Computed values

| Compound | Space group | Case | Functional | Result |
|---|---|---|---|---|
| LaHBr2 | P63/mmc | at 300 K | r2SCAN+rVV10 | median speed of heat-carrying phonons along the highest-κ direction 1.9 km/s; median lifetime of heat-carrying phonons along the direction of highest thermal conductivity 16 ps |
| BaC4O4 | I4/mcm | - | r2SCAN | root-mean-square displacement of Ba along one axis at 298 K 0.107 Å; root-mean-square displacement of C along one axis at 298 K 0.109 Å; root-mean-square displacement of O along one axis at 298 K 0.131 Å |